ordered Ga$_{0.75}$Al$_{0.25}$Se$_{0.5}$S$_{0.5}$ (#156) was studied in HSE06+D3(BJ), where its calculated widest gap near the Fermi level equals 2.020 eV and its calculated gap between filled and empty levels equals 2.020 eV.